{"compound": "tetragonal Fe₃Pd₅", "space_group": "P4/mmm", "method": "PET-OMat-S (machine-learned potential)", "wavenumber of the lowest-lying optical phonon at the Brillouin zone centre (negative if imaginary) [1/cm]": 60.57}